Simulation summary

rev-vdW-DF2 gives Rb3Cl2 [R-3m] an enthalpy of formation of -1.66 eV/atom. r²SCAN predicts that Ca4Mg2N3 [P-3m1] has an enthalpy of formation of -0.79 eV/atom. r²SCAN gives ZnNi6MgN2 [Fm-3m] an enthalpy of formation of -0.18 eV/atom. r²SCAN predicts that USc2O5F2 [P4/mmm] has an enthalpy of formation of -3.50 eV/atom.